Simulation summary

- Zn2Mg2S3Se in Pm, [010] axis strained uniaxially by -0.8%: r2SCAN-L volume per atom 21.7 Å³/atom
- Hf4PtPd in P4/mmm, +2.4% uniaxial strain along [001]: r2SCAN frequency of the lowest Γ-point optical mode (negative values denote imaginary frequencies) 58.33 1/cm
- LiRbTeF6 in P312: r2SCAN enthalpy of formation -2.58 eV per atom
- Fr2AsIBr4 in I4mm: r2SCAN+SOC electron band mass 0.94 m0